First-principles data

PBEsol on HSE06 geometries predicts that a F-on-C substitution (F(C)) in 4H-SiC (No. 186) (4H polytype, charge +2, spin 1/2, on the quasi-cubic site of C, about Cs symmetry, nucleus: C with 4 Si at 1.87 to 1.89 Å, 4.55 Å from the atom with the most spin, mean of 2 alike) (remark: this charge is never the stable one) has an isotropic ¹³C hyperfine coupling a of 19.4 MHz, an axial ¹³C hyperfine coupling b (A∥ = a + 2b) of 0.58 MHz and a net spin on the atom (in its Voronoi cell) of 0.010 electrons.